Computed values

3C-silicon carbide, O_C–O_C, lowest-energy configuration for each charge state by HSE06 (remark: the pair may not be bound; not checked against measurements) -> hydrostatic strain-induced shift in formation energy for charge state q = +4 at ΔV/V = -1.5%, with E_F at the valence band maximum -11 meV, hydrostatic strain-induced shift in formation energy for charge state q = +4 at ΔV/V = +1.5%, with E_F at the valence band maximum 2 meV, change in defect formation energy at -2% biaxial strain in the (001) plane, most favorable orientation, charge state +4, Fermi level at the VBM 266 meV, change in defect formation energy at +2% biaxial strain in the (001) plane, most favorable orientation, charge state +4, Fermi level at the VBM 534 meV, formation energy at -1% strain under [110] uniaxial stress relative to the unstrained crystal, charge state +4, energetically most favourable orientation, Fermi level at the valence band maximum 249 meV, formation energy at +1% strain under [110] uniaxial stress relative to the unstrained crystal, charge state +4, energetically most favourable orientation, Fermi level at the valence band maximum 116 meV
monoclinic zirconia, H_i–C_O, lowest-energy configuration for each charge state by HSE06 (remark: not checked against measurements) -> hydrostatic strain-induced shift in formation energy for charge state q = -1 at ΔV/V = -1.5%, with E_F at the valence band maximum 140 meV, hydrostatic strain-induced shift in formation energy for charge state q = -1 at ΔV/V = +1.5%, with E_F at the valence band maximum -118 meV, change in defect formation energy at -2% biaxial strain in the (001) plane for charge state -1, with the Fermi level at the VBM 314 meV, change in defect formation energy at +2% biaxial strain in the (001) plane for charge state -1, with the Fermi level at the VBM -234 meV, change in defect formation energy at -1% strain under uniaxial stress along [100], charge state -1, Fermi level at the VBM 67 meV, change in defect formation energy at +1% strain under uniaxial stress along [100], charge state -1, Fermi level at the VBM -63 meV